Calculated properties

We ran PBE0-D3(BJ)//ωB97X-D3(BJ) on the gas-phase dissociation Ru(C4H6)(CO)2 → Ru(CO)2 + 1,3-C4H6 (ligand: butadiene) (remark: not checked against measurements) and found that its bond dissociation energy at 0 K is 2.72 eV.

When an O atom (bonded to 4 Al at 1.90 to 2.06 Å; 3.7 Å into the amorphous Al2O3 from the electrode's outer plane) in a stack of amorphous Al₂O₃ layer contacted on both sides by Mo(110) is calculated with DFT (r2SCAN) (remark: one small model of the interface; the stack has a lower, rebuilt form), the Bader charge of O (ground state) is -1.77 e and the gain of electrons on the atom with a core hole (in the bands within about 1 eV of the Fermi level) is -0.01.